tetragonal Cu<sub>6</sub>PtNi [I4mm, tetragonal], (1+1) SL by EAM (force field) -> θ<sub>D</sub>^el 337.5 K
orthorhombic ZnHf<sub>2</sub>N [Cmcm, orthorhombic] by PET-OMat-S (machine-learned potential) -> θ<sub>D</sub>^el 371.1 K
orthorhombic Ir<sub>2</sub>FeCr [Pmm2, orthorhombic], (1+1) SL by SevenNet-0 (machine-learned potential) -> θ<sub>D</sub>^el 289.0 K
rhombohedral CuCNSe [R3m, rhombohedral] by DFT-PBEsol -> θ<sub>D</sub>^el 255.8 K
rhombohedral PbSnCdCa<sub>4</sub> [R3m, rhombohedral], (1+1) SL by MACE-MPA-0 (machine-learned potential) -> θ<sub>D</sub>^el 221.2 K
tetragonal Ga<sub>2</sub>CoMgSr [P4/mmm, tetragonal] by DFT-r2SCAN (remark: doubtful) -> θ<sub>D</sub>^el 327.2 K
Nb2Mo5W5 [P2/m], 1 + 1 superlattice by DFT-PBEsol -> θ<sub>D</sub>^el 407.4 K
Hf4Co2NiPt [Pm], 1 + 1 superlattice by MACE-MPA-0 (machine-learned potential) -> θ<sub>D</sub>^el 243.7 K
hexagonal Ba<sub>2</sub>KCsSb<sub>2</sub> [P-6m2, hexagonal], (2+2) SL by DFT-PBEsol -> θ<sub>D</sub>^el 171.6 K
orthorhombic Pb<sub>2</sub>MgCaBa<sub>2</sub> [Pmc2<sub>1</sub>, orthorhombic], (1+1) SL by PET-OMAD-S (machine-learned potential) -> θ<sub>D</sub>^el 176.0 K
BaAg2ZnGe [Imm2] by PET-OMat-S (machine-learned potential) (remark: doubtful: it relaxed to a cell whose proportions differ from the given one's by over 8%) -> θ<sub>D</sub>^el 170.8 K
orthorhombic GaAlCd<sub>4</sub>Mg<sub>2</sub> [Amm2, orthorhombic], (1+1) SL by PET-OMAD-S (machine-learned potential) -> θ<sub>D</sub>^el 159.2 K
hexagonal AgCuBa<sub>2</sub>Sb<sub>2</sub> [P-6m2, hexagonal], (1+1) SL by PET-OMat-S (machine-learned potential) -> θ<sub>D</sub>^el 213.9 K
orthorhombic GaAlS<sub>2</sub>Te [Pmm2, orthorhombic], (2+2) SL by DFT-PBEsol -> θ<sub>D</sub>^el 257.7 K
Li2SiS3 [Cc] by SevenNet-0 (machine-learned potential) -> θ<sub>D</sub>^el 308.2 K
tetragonal Al<sub>2</sub>Lu<sub>6</sub>CO [P4/mmm, tetragonal], (1+1) SL by DFT-PBEsol -> θ<sub>D</sub>^el 334.3 K